Crystal, Symmetry, Functional, Hyperbolic window width [eV], Mean imaginary part of the interband dielectric function from 800 to 2500 nm
Pd8GeP2, "C2/m, #12", r2SCAN, 0.00, 29
Sr3Mg2Al4, "C2/m, #12", r2SCAN, 0.00, 29
Ni3Be2Si2, "R3m, #160", r2SCAN, 0.00, 24
LiPt2Al, I4/mmm, r2SCAN, 0.00, 20
Sc2Fe3Al, "P63/mmc, #194", r2SCAN, 0.00, 46
MgPdSn, P-62m, r2SCAN, 0.00, 42
Y3Te2S, "C2/m, #12", r2SCAN+rVV10, 0.19, 22
Co3Si, "P63/mmc, #194", r2SCAN, 0.00, 45
Sr3Ir2As4, "C2/m, #12", r2SCAN, 0.00, 20
La4Sn5Ge2, P2/m, r2SCAN, 0.00, 44
Ta2NbW, "P4/mmm, #123", r2SCAN, 0.00, 12
BaGa2Sn6, P4/mmm, r2SCAN, 0.00, 77
Sc6Pd5Si, "Cmmm, #65", r2SCAN, 0.00, 29
LaRu2Zn3, "P6/mmm, #191", r2SCAN, 0.00, 59
CaSc2Cu9, "R-3m, #166", r2SCAN, 0.00, 48
Ni2As3, R-3c, r2SCAN, 0.00, 50